Relaxed structures from a DFT study of RuO(CH2CHCHCH2) adsorbed on Ru(10-15) precovered with 8.9 O per nm²

They can include metastable forms and reference structures, such as a clean host or a free molecule. Learned potentials proposed many of the starting structures, and made any amorphous part.

A slab (C4H6O13Ru81), relaxed in rev-vdW-DF2 with the first 40 atoms held:
104
Lattice="12.5651 0 0 -1.1695 10.7792 0 0 0 22.5" pbc="T T F"
Ru 6.883 0.747 6
Ru 6.591 3.442 6
Ru 6.299 6.136 6
Ru 6.006 8.831 6
Ru 0.308 0.034 6.134
Ru 0.016 2.728 6.134
Ru -0.276 5.423 6.134
Ru -0.569 8.118 6.134
Ru 4.544 1.856 6.804
Ru 4.252 4.551 6.804
Ru 3.96 7.246 6.804
Ru 3.667 9.941 6.804
Ru 10.535 1.143 6.937
Ru 10.242 3.838 6.937
Ru 9.95 6.533 6.937
Ru 9.657 9.227 6.937
Ru 2.498 0.271 7.607
Ru 2.205 2.966 7.607
Ru 1.913 5.661 7.607
Ru 1.621 8.355 7.607
Ru 8.196 2.252 7.741
Ru 7.903 4.947 7.741
Ru 7.611 7.642 7.741
Ru 7.318 10.337 7.741
Ru 0.159 1.381 8.411
Ru -0.134 4.075 8.411
Ru -0.426 6.77 8.411
Ru -0.718 9.465 8.411
Ru 6.149 0.667 8.544
Ru 5.857 3.362 8.544
Ru 5.564 6.057 8.544
Ru 5.272 8.752 8.544
Ru 10.385 2.49 9.214
Ru 10.092 5.185 9.214
Ru 9.8 7.88 9.214
Ru 9.508 10.574 9.214
Ru 3.81 1.777 9.348
Ru 3.518 4.471 9.348
Ru 3.225 7.166 9.348
Ru 2.933 9.861 9.348
Ru 8.056 3.605 10.02
Ru 7.757 6.29 10.009
Ru 7.475 8.992 10.011
Ru 1.771 0.19 10.119
Ru 8.355 0.908 10.059
Ru 1.482 2.916 10.121
Ru 1.165 5.571 10.112
Ru 0.888 8.271 10.084
Ru 5.966 2.014 10.803
Ru 5.688 4.703 10.834
Ru 5.393 7.409 10.836
Ru 5.099 10.094 10.801
Ru 11.982 1.288 10.947
Ru 11.711 4.002 10.927
Ru 11.398 6.691 10.97
Ru 11.117 9.362 10.959
Ru 3.959 0.453 11.636
Ru 3.646 3.11 11.587
Ru 3.389 5.828 11.63
Ru 3.076 8.528 11.582
Ru 9.667 2.343 11.8
Ru 9.383 5.138 11.822
Ru 9.075 7.799 11.789
Ru 8.799 10.547 11.791
Ru 1.605 1.589 12.317
Ru 1.017 7.022 12.345
Ru 0.746 9.566 12.295
Ru 1.372 4.195 12.399
Ru 6.896 6.204 12.518
Ru 7.533 0.825 12.584
Ru 7.223 3.487 12.578
Ru 6.652 8.915 12.559
Ru 12.376 0.036 13.225
Ru 11.872 2.595 13.193
O 9.116 3.7 13.18
O 8.676 6.416 13.234
O 8.55 9.137 13.184
Ru 11.619 5.441 13.261
O 2.227 5.796 13.281
Ru 11.475 8.079 13.285
O 10.494 1.204 13.416
Ru 5.138 1.942 13.429
Ru 5.011 4.613 13.379
Ru 4.723 7.345 13.375
Ru 4.266 9.998 13.451
Ru 2.918 0.247 14.036
O 7.089 2.142 14.027
O 6.197 10.19 13.998
O 0.224 4.039 14.058
O 10.894 6.583 14.491
O 4.652 3.317 14.697
O 4.742 5.966 14.695
O 4.136 8.53 14.716
O 4.689 0.497 14.804
C -0.123 8.741 15.277
C 11.175 9.405 15.304
C 1.147 9.487 15.339
C 12.188 0.051 15.362
H 2.02 8.837 15.49
H 10.283 8.797 15.493
H 11.186 0.416 15.609
H -0.096 7.723 15.678
H 0.431 0.646 15.802
H 1.122 10.27 16.143

A slab (C4H6O13Ru81), relaxed in rev-vdW-DF2 with the first 40 atoms held:
104
Lattice="12.5651 0 0 -1.1695 10.7792 0 0 0 22.5" pbc="T T F"
Ru 6.883 0.747 6
Ru 6.591 3.442 6
Ru 6.299 6.136 6
Ru 6.006 8.831 6
Ru 0.308 0.034 6.134
Ru 0.016 2.728 6.134
Ru -0.276 5.423 6.134
Ru -0.569 8.118 6.134
Ru 4.544 1.856 6.804
Ru 4.252 4.551 6.804
Ru 3.96 7.246 6.804
Ru 3.667 9.941 6.804
Ru 10.535 1.143 6.937
Ru 10.242 3.838 6.937
Ru 9.95 6.533 6.937
Ru 9.657 9.227 6.937
Ru 2.498 0.271 7.607
Ru 2.205 2.966 7.607
Ru 1.913 5.661 7.607
Ru 1.621 8.355 7.607
Ru 8.196 2.252 7.741
Ru 7.903 4.947 7.741
Ru 7.611 7.642 7.741
Ru 7.318 10.337 7.741
Ru 0.159 1.381 8.411
Ru -0.134 4.075 8.411
Ru -0.426 6.77 8.411
Ru -0.718 9.465 8.411
Ru 6.149 0.667 8.544
Ru 5.857 3.362 8.544
Ru 5.564 6.057 8.544
Ru 5.272 8.752 8.544
Ru 10.385 2.49 9.214
Ru 10.092 5.185 9.214
Ru 9.8 7.88 9.214
Ru 9.508 10.574 9.214
Ru 3.81 1.777 9.348
Ru 3.518 4.471 9.348
Ru 3.225 7.166 9.348
Ru 2.933 9.861 9.348
Ru 8.348 0.9 10.04
Ru 8.046 3.605 10
Ru 7.753 6.289 10.012
Ru 7.468 8.996 10.006
Ru 1.767 0.183 10.117
Ru 1.48 2.919 10.114
Ru 1.168 5.568 10.1
Ru 0.883 8.276 10.094
Ru 5.967 2.005 10.832
Ru 5.686 4.704 10.838
Ru 5.39 7.406 10.842
Ru 5.1 10.104 10.825
Ru 11.985 1.285 10.935
Ru 11.688 3.973 10.934
Ru 11.401 6.694 10.95
Ru 11.111 9.406 10.954
Ru 3.975 0.428 11.591
Ru 3.65 3.109 11.595
Ru 3.386 5.816 11.63
Ru 3.06 8.532 11.58
Ru 9.691 2.406 11.79
Ru 9.387 5.117 11.826
Ru 9.073 7.809 11.805
Ru 8.828 10.495 11.82
Ru 1.611 1.589 12.316
Ru 1.015 6.985 12.322
Ru 0.72 9.484 12.353
Ru 1.284 4.172 12.458
Ru 6.907 6.205 12.524
Ru 7.232 3.518 12.584
Ru 6.662 8.897 12.588
Ru 7.533 0.824 12.657
Ru 12.422 0.002 13.215
O 9.444 1.034 13.218
Ru 11.961 2.624 13.155
O 9.139 3.722 13.219
O 8.714 6.405 13.234
Ru 11.418 7.971 13.189
O 8.577 9.096 13.245
Ru 11.655 5.404 13.262
O 2.228 5.748 13.265
Ru 5.002 4.62 13.379
Ru 4.705 7.354 13.372
Ru 4.201 9.998 13.443
Ru 5.09 1.931 13.456
Ru 2.854 0.337 14.04
O 6.993 2.192 14.033
O 6.129 10.145 14.027
O 0.264 4.039 14.22
O 11.303 6.769 14.617
O 4.607 3.336 14.701
O 4.705 5.971 14.688
O 4.018 8.52 14.684
O 4.659 0.502 14.822
C 11.733 0.767 15.145
H 10.686 0.461 15.217
H 11.911 1.823 15.419
C -1 10.589 15.484
H 1.572 2.275 15.553
H 11.229 9.572 15.711
C 2.135 1.383 15.839
C 1.533 0.112 15.885
H 3.035 1.568 16.427
H 0.89 10.079 16.401

A slab (C4H6O13Ru81), relaxed in rev-vdW-DF2 with the first 40 atoms held:
104
Lattice="12.5651 0 0 -1.1695 10.7792 0 0 0 22.5" pbc="T T F"
Ru 6.883 0.747 6
Ru 6.591 3.442 6
Ru 6.299 6.136 6
Ru 6.006 8.831 6
Ru 0.308 0.034 6.134
Ru 0.016 2.728 6.134
Ru -0.276 5.423 6.134
Ru -0.569 8.118 6.134
Ru 4.544 1.856 6.804
Ru 4.252 4.551 6.804
Ru 3.96 7.246 6.804
Ru 3.667 9.941 6.804
Ru 10.535 1.143 6.937
Ru 10.242 3.838 6.937
Ru 9.95 6.533 6.937
Ru 9.657 9.227 6.937
Ru 2.498 0.271 7.607
Ru 2.205 2.966 7.607
Ru 1.913 5.661 7.607
Ru 1.621 8.355 7.607
Ru 8.196 2.252 7.741
Ru 7.903 4.947 7.741
Ru 7.611 7.642 7.741
Ru 7.318 10.337 7.741
Ru 0.159 1.381 8.411
Ru -0.134 4.075 8.411
Ru -0.426 6.77 8.411
Ru -0.718 9.465 8.411
Ru 6.149 0.667 8.544
Ru 5.857 3.362 8.544
Ru 5.564 6.057 8.544
Ru 5.272 8.752 8.544
Ru 10.385 2.49 9.214
Ru 10.092 5.185 9.214
Ru 9.8 7.88 9.214
Ru 9.508 10.574 9.214
Ru 3.81 1.777 9.348
Ru 3.518 4.471 9.348
Ru 3.225 7.166 9.348
Ru 2.933 9.861 9.348
Ru 8.336 0.909 10.022
Ru 8.046 3.596 10.005
Ru 7.755 6.298 10.017
Ru 7.461 8.996 10.014
Ru 1.763 0.18 10.114
Ru 1.485 2.911 10.119
Ru 1.174 5.562 10.107
Ru 0.89 8.274 10.094
Ru 5.681 4.713 10.815
Ru 5.092 10.1 10.819
Ru 11.982 1.286 10.926
Ru 5.972 2.017 10.877
Ru 11.694 3.966 10.933
Ru 11.402 6.694 10.95
Ru 5.404 7.405 10.874
Ru 11.109 9.405 10.947
Ru 3.961 0.418 11.578
Ru 3.65 3.125 11.592
Ru 3.394 5.807 11.645
Ru 3.061 8.539 11.585
Ru 9.683 2.399 11.791
Ru 9.419 5.116 11.821
Ru 9.083 7.821 11.795
Ru 8.818 10.498 11.823
Ru 1.61 1.567 12.332
Ru 1.012 6.982 12.318
Ru 0.712 9.47 12.356
Ru 1.284 4.15 12.462
Ru 7.49 0.84 12.596
Ru 7.274 3.492 12.566
Ru 6.957 6.229 12.576
Ru 6.681 8.896 12.604
O 9.371 1.041 13.217
Ru 11.959 2.616 13.154
O 9.174 3.69 13.222
O 8.824 6.442 13.214
Ru 11.42 7.965 13.196
Ru 11.238 10.765 13.215
Ru 11.672 5.392 13.266
O 2.205 5.739 13.254
O 8.595 9.104 13.254
Ru 5.138 1.939 13.403
Ru 4.972 4.622 13.426
Ru 4.663 7.357 13.383
Ru 4.218 10.025 13.418
Ru 2.841 0.306 14.048
O 6.838 4.815 14.008
O 6.141 10.21 14.009
O 0.272 4.019 14.229
O 11.394 6.767 14.63
O 4.627 3.214 14.689
O 4.423 5.982 14.667
O 4.002 8.577 14.672
O 4.656 0.529 14.78
C 11.69 0.813 15.122
H 10.625 0.578 15.184
H 11.942 1.846 15.421
C -1.115 10.556 15.443
H 1.585 2.161 15.656
H 11.04 9.569 15.681
C 0.272 10.763 15.836
C 2.105 1.227 15.886
H 0.753 9.895 16.301
H 2.993 1.329 16.512

A slab (C4H6O13Ru81), relaxed in rev-vdW-DF2 with the first 40 atoms held:
104
Lattice="12.5651 0 0 -1.1695 10.7792 0 0 0 22.5" pbc="T T F"
Ru 6.883 0.747 6
Ru 6.591 3.442 6
Ru 6.299 6.136 6
Ru 6.006 8.831 6
Ru 0.308 0.034 6.134
Ru 0.016 2.728 6.134
Ru -0.276 5.423 6.134
Ru -0.569 8.118 6.134
Ru 4.544 1.856 6.804
Ru 4.252 4.551 6.804
Ru 3.96 7.246 6.804
Ru 3.667 9.941 6.804
Ru 10.535 1.143 6.937
Ru 10.242 3.838 6.937
Ru 9.95 6.533 6.937
Ru 9.657 9.227 6.937
Ru 2.498 0.271 7.607
Ru 2.205 2.966 7.607
Ru 1.913 5.661 7.607
Ru 1.621 8.355 7.607
Ru 8.196 2.252 7.741
Ru 7.903 4.947 7.741
Ru 7.611 7.642 7.741
Ru 7.318 10.337 7.741
Ru 0.159 1.381 8.411
Ru -0.134 4.075 8.411
Ru -0.426 6.77 8.411
Ru -0.718 9.465 8.411
Ru 6.149 0.667 8.544
Ru 5.857 3.362 8.544
Ru 5.564 6.057 8.544
Ru 5.272 8.752 8.544
Ru 10.385 2.49 9.214
Ru 10.092 5.185 9.214
Ru 9.8 7.88 9.214
Ru 9.508 10.574 9.214
Ru 3.81 1.777 9.348
Ru 3.518 4.471 9.348
Ru 3.225 7.166 9.348
Ru 2.933 9.861 9.348
Ru 8.039 3.605 10.004
Ru 7.459 8.99 10.013
Ru 1.773 0.192 10.122
Ru 8.363 0.914 10.052
Ru 1.492 2.905 10.128
Ru 1.178 5.582 10.124
Ru 7.785 6.309 10.06
Ru 0.901 8.265 10.127
Ru 5.996 2.001 10.805
Ru 5.698 4.729 10.816
Ru 5.408 7.385 10.816
Ru 5.106 10.121 10.81
Ru 11.987 1.274 10.922
Ru 11.716 3.99 10.909
Ru 11.402 6.694 10.94
Ru 11.112 9.382 10.915
Ru 3.973 0.413 11.615
Ru 3.65 3.122 11.622
Ru 3.055 8.53 11.612
Ru 9.648 2.407 11.74
Ru 3.392 5.812 11.674
Ru 8.75 10.505 11.709
Ru 9.36 5.098 11.767
Ru 9.032 7.849 11.751
Ru 0.701 9.57 12.342
Ru 1.6 1.554 12.354
Ru 1.054 6.972 12.381
Ru 7.304 3.514 12.529
Ru 1.286 4.123 12.465
Ru 6.717 8.943 12.533
Ru 7.632 0.836 12.568
Ru 7.073 6.228 12.554
Ru 11.873 2.602 13.094
Ru 11.514 5.269 13.219
Ru 11.221 8.046 13.171
Ru 10.988 10.73 13.184
O 2.236 5.646 13.278
O 9.987 3.946 13.369
Ru 4.224 10.023 13.445
Ru 5.129 1.932 13.452
Ru 4.976 4.633 13.461
Ru 4.668 7.348 13.459
O 9.635 9.085 13.494
O 6.61 7.556 13.948
O 7.138 2.15 13.952
O 6.914 4.843 13.958
O -0.107 6.835 14.027
O 6.266 10.233 13.962
Ru 2.897 0.34 14.065
O 0.239 3.958 14.228
O 4.483 3.248 14.668
O 4.308 5.935 14.683
O 3.873 8.594 14.657
O 4.674 0.523 14.842
C 11.611 0.811 15.146
H 10.573 0.504 15.303
H 11.816 1.862 15.399
C -1.096 10.635 15.406
H 1.515 2.315 15.475
H 11.142 9.617 15.648
C 1.449 0.149 15.795
C 2.06 1.418 15.783
H 0.778 10.115 16.337
H 2.929 1.598 16.418

A slab (C4H6O13Ru81), relaxed in rev-vdW-DF2 with the first 40 atoms held:
104
Lattice="12.5651 0 0 -1.1695 10.7792 0 0 0 22.5" pbc="T T F"
Ru 6.883 0.747 6
Ru 6.591 3.442 6
Ru 6.299 6.136 6
Ru 6.006 8.831 6
Ru 0.308 0.034 6.134
Ru 0.016 2.728 6.134
Ru -0.276 5.423 6.134
Ru -0.569 8.118 6.134
Ru 4.544 1.856 6.804
Ru 4.252 4.551 6.804
Ru 3.96 7.246 6.804
Ru 3.667 9.941 6.804
Ru 10.535 1.143 6.937
Ru 10.242 3.838 6.937
Ru 9.95 6.533 6.937
Ru 9.657 9.227 6.937
Ru 2.498 0.271 7.607
Ru 2.205 2.966 7.607
Ru 1.913 5.661 7.607
Ru 1.621 8.355 7.607
Ru 8.196 2.252 7.741
Ru 7.903 4.947 7.741
Ru 7.611 7.642 7.741
Ru 7.318 10.337 7.741
Ru 0.159 1.381 8.411
Ru -0.134 4.075 8.411
Ru -0.426 6.77 8.411
Ru -0.718 9.465 8.411
Ru 6.149 0.667 8.544
Ru 5.857 3.362 8.544
Ru 5.564 6.057 8.544
Ru 5.272 8.752 8.544
Ru 10.385 2.49 9.214
Ru 10.092 5.185 9.214
Ru 9.8 7.88 9.214
Ru 9.508 10.574 9.214
Ru 3.81 1.777 9.348
Ru 3.518 4.471 9.348
Ru 3.225 7.166 9.348
Ru 2.933 9.861 9.348
Ru 8.337 0.905 9.975
Ru 8.065 3.602 10.015
Ru 7.763 6.296 10.009
Ru 7.454 8.997 10.005
Ru 1.774 0.203 10.132
Ru 1.449 2.895 10.107
Ru 1.157 5.587 10.14
Ru 0.869 8.255 10.113
Ru 5.984 2.022 10.824
Ru 5.656 4.71 10.835
Ru 5.12 10.078 10.819
Ru 11.985 1.278 10.94
Ru 11.415 6.724 10.941
Ru 5.392 7.417 10.858
Ru 11.092 9.409 10.948
Ru 11.684 3.977 10.972
Ru 3.984 0.428 11.623
Ru 3.071 8.542 11.631
Ru 3.673 3.127 11.658
Ru 9.292 5.101 11.747
Ru 3.406 5.814 11.686
Ru 9.056 7.756 11.706
Ru 8.76 10.516 11.689
Ru 9.589 2.335 11.756
Ru 1.553 1.466 12.407
Ru 1.231 4.241 12.389
Ru 1.015 6.95 12.446
Ru 0.666 9.724 12.409
Ru 7.4 3.449 12.518
Ru 7.016 6.249 12.503
Ru 6.729 8.847 12.597
Ru 7.573 0.887 12.664
Ru 11.849 2.671 13.188
Ru 11.487 5.349 13.189
Ru 11.145 8.024 13.164
O 2.486 2.98 13.29
O 2.256 5.656 13.333
O 1.945 8.509 13.291
Ru 4.497 10.096 13.326
Ru 11.05 10.732 13.305
Ru 5.321 1.843 13.358
Ru 4.745 7.346 13.389
Ru 5.059 4.611 13.474
O 8.718 2.28 13.569
O 9.742 4.843 13.632
Ru 9.01 9.214 13.78
O 6.968 4.846 13.887
O 1.55 0.159 13.981
O -0.187 6.825 14.137
O 6.615 0.696 14.439
O 7.364 8.89 14.514
O 4.368 8.764 14.644
O 4.816 3.078 14.652
O 4.577 6.005 14.71
C 11.217 2.424 15.247
C 11.956 3.643 15.238
C 11.935 1.183 15.303
H 10.124 2.433 15.289
C 10.206 10.635 15.387
H 0.451 3.639 15.508
H 11.423 4.559 15.513
H 0.429 1.262 15.57
H 9.121 10.608 15.607
H 10.796 9.922 15.97

A slab (O12Ru80), relaxed in rev-vdW-DF2 with the first 40 atoms held:
92
Lattice="12.5651 0 0 -1.1695 10.7792 0 0 0 22.5" pbc="T T F"
Ru 6.883 0.747 6
Ru 6.591 3.442 6
Ru 6.299 6.136 6
Ru 6.006 8.831 6
Ru 0.308 0.034 6.134
Ru 0.016 2.728 6.134
Ru -0.276 5.423 6.134
Ru -0.569 8.118 6.134
Ru 4.544 1.856 6.804
Ru 4.252 4.551 6.804
Ru 3.96 7.246 6.804
Ru 3.667 9.941 6.804
Ru 10.535 1.143 6.937
Ru 10.242 3.838 6.937
Ru 9.95 6.533 6.937
Ru 9.657 9.227 6.937
Ru 2.498 0.271 7.607
Ru 2.205 2.966 7.607
Ru 1.913 5.661 7.607
Ru 1.621 8.355 7.607
Ru 8.196 2.252 7.741
Ru 7.903 4.947 7.741
Ru 7.611 7.642 7.741
Ru 7.318 10.337 7.741
Ru 0.159 1.381 8.411
Ru -0.134 4.075 8.411
Ru -0.426 6.77 8.411
Ru -0.718 9.465 8.411
Ru 6.149 0.667 8.544
Ru 5.857 3.362 8.544
Ru 5.564 6.057 8.544
Ru 5.272 8.752 8.544
Ru 10.385 2.49 9.214
Ru 10.092 5.185 9.214
Ru 9.8 7.88 9.214
Ru 9.508 10.574 9.214
Ru 3.81 1.777 9.348
Ru 3.518 4.471 9.348
Ru 3.225 7.166 9.348
Ru 2.933 9.861 9.348
Ru 8.339 0.905 10.035
Ru 8.038 3.605 9.999
Ru 7.749 6.284 10.013
Ru 7.46 8.989 10.004
Ru 1.782 0.184 10.129
Ru 1.483 2.902 10.143
Ru 1.17 5.568 10.108
Ru 0.886 8.292 10.116
Ru 5.992 1.994 10.798
Ru 5.13 10.113 10.788
Ru 11.988 1.283 10.934
Ru 11.692 3.982 10.924
Ru 5.675 4.703 10.856
Ru 5.381 7.405 10.857
Ru 11.101 9.39 10.939
Ru 11.407 6.693 10.95
Ru 3.63 3.11 11.584
Ru 3.376 5.819 11.626
Ru 3.046 8.529 11.579
Ru 3.924 0.428 11.684
Ru 9.7 2.415 11.786
Ru 9.388 5.117 11.816
Ru 9.072 7.796 11.785
Ru 8.816 10.491 11.778
Ru 1.619 1.506 12.323
Ru 1.006 7.015 12.342
Ru 0.69 9.595 12.353
Ru 1.288 4.169 12.46
Ru 6.904 6.203 12.533
Ru 7.235 3.495 12.596
Ru 6.668 8.912 12.601
Ru 7.591 0.827 12.672
Ru 11.113 10.771 13.107
O 9.585 1.034 13.228
Ru 11.945 2.606 13.152
O 9.135 3.732 13.21
O 8.71 6.404 13.223
Ru 11.415 8.002 13.197
O 8.596 9.095 13.213
Ru 5.197 1.922 13.316
Ru 11.632 5.417 13.265
O 2.221 5.76 13.259
Ru 4.327 10.023 13.301
Ru 4.993 4.627 13.386
Ru 4.704 7.341 13.383
O 7.062 2.159 14.071
O 6.202 10.181 14.065
O 0.222 4.04 14.183
O 4.588 3.18 14.581
O 11.221 6.771 14.59
O 3.988 8.668 14.569
O 4.704 5.968 14.696
